Calculated properties

When atomic nitrogen adsorbed on the (111) surface of cubic Co (Fm-3m) (unreconstructed, with the B step (close-packed, with a triangular microfacet), on the vicinal (332) surface with terraces 11.3 Å wide, one N per 7.3 Å of step, with N in the terrace's middle, in an fcc hollow, bonded to 3 Co of the terrace) is calculated with PBEsol, the local magnetic moment on N is 0.1 Bohr magnetons.